First-principles data

Ag2InGaTe4 (I-42m), (100) surface, 12.5 Å film
functional: r2SCAN+D3(BJ)-ATM
ionization potential: 4.8 eV

In$_2$Al$_3$P$_5$(11$\bar{2}$0) surface (R3m), film 8.0 angstroms in thickness
functional: HSEsol
ionization potential: 6.0 eV

Li2SrSe2 (P-3m1), (11-20) surface, 10.7 Å film
functional: r²SCAN
ionization potential: 5.0 eV

AgPb2ClBr4 (C2/m), (100) surface, 11.9 Å film
functional: HSE
ionization potential: 7.1 eV